{"compound": "magnesium rhodium silicide Mg₅Rh₆Si", "space_group": "Cmmm", "method": "r2SCAN", "shear modulus G [GPa]": 77.4, "Young's modulus (Y) [GPa]": 197, "Poisson's ratio σ": 0.27, "crystal density [g/cc]": 7.47, "bulk modulus under hydrostatic loading [GPa]": 142, "universal anisotropy": 0.02}
{"compound": "Ba₂Au₇Ga₁₂ intermetallic", "space_group": "P3̄", "method": "r2SCAN", "product of resistivity and electron mean free path along the least favourable axis [×10⁻¹⁶ Ω m²]": 20.7}